First-principles data

We ran Boltzmann equation in r²SCAN+U on Hg₂O₈W₃ in P6₃mc and found that its coherence fraction κ_C/κ_L at 300 K (r2SCAN+U, BTE) is 14.57 %, its ratio of maximum to minimum directional lattice thermal conductivity at 300 K from the Boltzmann transport equation with r2SCAN+U is 1.29, its minimum over directions of the lattice thermal conductivity κ_l at 300 K from Boltzmann transport using r2SCAN with a Hubbard U correction is 1.77 W/m·K, its mean phonon Γ/ω at 300 K (r2SCAN+U BTE) is 2.34 % and its isotropically averaged lattice contribution to the thermal conductivity at 300 K (DFT+U, r2SCAN functional) is 2.10 W/m·K.

We ran Boltzmann equation in r²SCAN+U on Mn3V2O8 in Cmce and found that its coherence fraction κ_C/κ_L at 300 K (r2SCAN+U, BTE) is 12.00 % and its mean phonon Γ/ω (r2SCAN+U, 300 K) is 2.8 %.

We ran Boltzmann equation in r²SCAN+U on LiMn2O(PO4)2 in Pnma and found that its coherence fraction κ_C/κ_L at 300 K (r2SCAN+U, BTE) is 28.46 % and its mean phonon Γ/ω (r2SCAN+U, 300 K) is 5.2 %.

We ran Boltzmann equation in r²SCAN+U on orthorhombic FeGaO₃ in Pna2₁ and found that its coherence fraction κ_C/κ_L at 300 K (r2SCAN+U, BTE) is 14.35 % and its mean phonon Γ/ω at 300 K (r2SCAN+U BTE) is 1.79 %.

When Al₂O₇V₂ in C2/c is calculated with Boltzmann equation in r²SCAN+U, the coherence fraction κ_C/κ_L at 300 K (r2SCAN+U, BTE) is 18.52 % and the mean phonon Γ/ω (r2SCAN+U, 300 K) is 2.6 %.

When guyanaite (CrHO₂) in Pmn2₁ is calculated with Boltzmann equation in r²SCAN+U, the coherence fraction κ_C/κ_L at 300 K (r2SCAN+U, BTE) is 0.22 % and the mean phonon Γ/ω at 300 K (r2SCAN+U BTE) is 0.44 %.

We ran Boltzmann equation in r²SCAN+U on As₂Ba₂CuO₈ in C2/m and found that its coherence fraction κ_C/κ_L at 300 K (r2SCAN+U, BTE) is 9.74 % and its mean phonon Γ/ω at 300 K (r2SCAN+U BTE) is 3.12 %.

We ran Boltzmann equation in r²SCAN+U on orthorhombic BiCrO₃ and found that its coherence fraction κ_C/κ_L at 300 K (r2SCAN+U, BTE) is 32.59 % and its mean phonon Γ/ω at 300 K (r2SCAN+U BTE) is 5.98 %.

We ran Boltzmann equation in r²SCAN+U on NiAsO3 in P1 and found that its coherence fraction κ_C/κ_L at 300 K (r2SCAN+U, BTE) is 4.00 % and its mean phonon Γ/ω (r2SCAN+U, 300 K) is 2.0 %.

We ran Boltzmann equation in r²SCAN+U on mcconnellite (CrCuO₂) and found that its coherence fraction κ_C/κ_L at 300 K (r2SCAN+U, BTE) is 0.00 % and its mean phonon Γ/ω at 300 K (r2SCAN+U BTE) is 0.90 %.

When BaCu₂O₁₀PtSr₂Y₂ in Cm is calculated with Boltzmann equation in r²SCAN+U, the coherence fraction κ_C/κ_L at 300 K (r2SCAN+U, BTE) is 21.47 % and the mean phonon Γ/ω at 300 K (r2SCAN+U BTE) is 3.39 %.

We ran Boltzmann equation in r²SCAN+U on As₆Cu₁₁O₂₆ in P1̄ and found that its coherence fraction κ_C/κ_L at 300 K (r2SCAN+U, BTE) is 30.98 % and its mean phonon Γ/ω at 300 K (r2SCAN+U BTE) is 3.93 %.

When Li4Co3Fe(PO4)4 in Pm is calculated with Boltzmann equation in r²SCAN+U, the coherence fraction κ_C/κ_L at 300 K (r2SCAN+U, BTE) is 17.95 % and the mean phonon Γ/ω at 300 K (r2SCAN+U BTE) is 4.29 %.

We ran Boltzmann equation in r²SCAN+U on AgMnO2 in C2/m and found that its coherence fraction κ_C/κ_L at 300 K (r2SCAN+U, BTE) is 0.57 % and its mean phonon Γ/ω at 300 K (r2SCAN+U BTE) is 1.67 %.

We ran Boltzmann equation in r²SCAN+U on B₄Ni₃O₁₀Zn in P1 and found that its coherence fraction κ_C/κ_L at 300 K (r2SCAN+U, BTE) is 8.00 % and its mean phonon Γ/ω at 300 K (r2SCAN+U BTE) is 2.10 %.

When CoMgO₁₂P₃Zr in R3c is calculated with Boltzmann equation in r²SCAN+U, the coherence fraction κ_C/κ_L at 300 K (r2SCAN+U, BTE) is 49.10 % and the mean phonon Γ/ω at 300 K (r2SCAN+U BTE) is 4.55 %.

When O₄SiV₂ in Fd3̄m is calculated with Boltzmann equation in r²SCAN+U, the coherence fraction κ_C/κ_L at 300 K (r2SCAN+U, BTE) is 1.46 % and the mean phonon Γ/ω at 300 K (r2SCAN+U BTE) is 0.64 %.

When Mn₃O₆W in R3̄ is calculated with Boltzmann equation in r²SCAN+U, the coherence fraction κ_C/κ_L at 300 K (r2SCAN+U, BTE) is 32.88 % and the mean phonon Γ/ω at 300 K (r2SCAN+U BTE) is 6.05 %.

We ran Boltzmann equation in r²SCAN+U on OV in Pmmn and found that its coherence fraction κ_C/κ_L at 300 K (r2SCAN+U, BTE) is 0.17 % and its mean phonon Γ/ω (r2SCAN+U, 300 K) is 0.5 %.

When Ni₂O₄Si spinel is calculated with Boltzmann equation in r²SCAN+U, the coherence fraction κ_C/κ_L at 300 K (r2SCAN+U, BTE) is 1.62 % and the mean phonon Γ/ω (r2SCAN+U, 300 K) is 1.0 %.

When CuO₁₀P₂Ti₂ in P2₁/c is calculated with Boltzmann equation in r²SCAN+U, the coherence fraction κ_C/κ_L at 300 K (r2SCAN+U, BTE) is 18.00 % and the mean phonon Γ/ω at 300 K (r2SCAN+U BTE) is 2.30 %.

We ran Boltzmann equation in r²SCAN+U on CaGaO₁₂P₃Ti in R3c and found that its coherence fraction κ_C/κ_L at 300 K (r2SCAN+U, BTE) is 48.76 %, its ratio of maximum to minimum directional lattice thermal conductivity at 300 K from the Boltzmann transport equation with r2SCAN+U is 1.08, its minimum over directions of the lattice thermal conductivity κ_l at 300 K from Boltzmann transport using r2SCAN with a Hubbard U correction is 1.57 W/m·K, its mean phonon Γ/ω at 300 K (r2SCAN+U BTE) is 4.76 % and its isotropically averaged lattice contribution to the thermal conductivity at 300 K (DFT+U, r2SCAN functional) is 1.66 W/m·K.

We ran Boltzmann equation in r²SCAN+U on Lu₂MnO₆Ti in P2₁/c and found that its coherence fraction κ_C/κ_L at 300 K (r2SCAN+U, BTE) is 23.77 % and its mean phonon Γ/ω (r2SCAN+U, 300 K) is 4.7 %.

When double perovskite CuO₆Sr₂Te is calculated with Boltzmann equation in r²SCAN+U, the coherence fraction κ_C/κ_L at 300 K (r2SCAN+U, BTE) is 12.68 % and the mean phonon Γ/ω at 300 K (r2SCAN+U BTE) is 4.02 %.

We ran Boltzmann equation in r²SCAN+U on CaFeO₂ in P4̄2₁m and found that its coherence fraction κ_C/κ_L at 300 K (r2SCAN+U, BTE) is 4.77 % and its mean phonon Γ/ω (r2SCAN+U, 300 K) is 2.5 %.

We ran Boltzmann equation in r²SCAN+U on Ba₄Cu₂O₇ in P2₁/c and found that its coherence fraction κ_C/κ_L at 300 K (r2SCAN+U, BTE) is 6.54 %, its ratio of maximum to minimum directional lattice thermal conductivity at 300 K from the Boltzmann transport equation with r2SCAN+U is 1.03, its minimum over directions of the lattice thermal conductivity κ_l at 300 K from Boltzmann transport using r2SCAN with a Hubbard U correction is 3.82 W/m·K, its mean phonon Γ/ω at 300 K (r2SCAN+U BTE) is 2.78 % and its directionally averaged κ_L at 300 K (BTE, r2SCAN+U) is 3.88 W/m·K.

When huebnerite MnO₄W is calculated with Boltzmann equation in r²SCAN+U, the coherence fraction κ_C/κ_L at 300 K (r2SCAN+U, BTE) is 5.42 % and the mean phonon Γ/ω (r2SCAN+U, 300 K) is 1.9 %.

When ErMnO₃ in Pnma is calculated with Boltzmann equation in r²SCAN+U, the coherence fraction κ_C/κ_L at 300 K (r2SCAN+U, BTE) is 8.69 % and the mean phonon Γ/ω (r2SCAN+U, 300 K) is 2.0 %.

We ran Boltzmann equation in r²SCAN+U on delafossite CuFeO₂ and found that its coherence fraction κ_C/κ_L at 300 K (r2SCAN+U, BTE) is 0.69 % and its mean phonon Γ/ω at 300 K (r2SCAN+U BTE) is 1.99 %.

When Ba₂Cu₃GdO₆ in P4/mmm is calculated with Boltzmann equation in r²SCAN+U, the coherence fraction κ_C/κ_L at 300 K (r2SCAN+U, BTE) is 7.32 % and the mean phonon Γ/ω at 300 K (r2SCAN+U BTE) is 3.16 %.

When O₃TiTl₂ in Pnma is calculated with Boltzmann equation in r²SCAN+U, the coherence fraction κ_C/κ_L at 300 K (r2SCAN+U, BTE) is 24.25 %, the ratio of maximum to minimum directional lattice thermal conductivity at 300 K from the Boltzmann transport equation with r2SCAN+U is 1.89, the minimum over directions of the lattice thermal conductivity κ_l at 300 K from Boltzmann transport using r2SCAN with a Hubbard U correction is 0.81 W/m·K, the mean phonon Γ/ω at 300 K (r2SCAN+U BTE) is 6.11 % and the directionally averaged κ_L at 300 K (BTE, r2SCAN+U) is 1.06 W/m·K.

We ran Boltzmann equation in r²SCAN+U+rVV10 on Cl₆HfMn in P3̄1c and found that its coherence fraction κ_C/κ_L at 300 K (r2SCAN+U, BTE) is 9.90 % and its vdW-corrected r2SCAN+U average fractional phonon linewidth at 300 K is 3.6 %.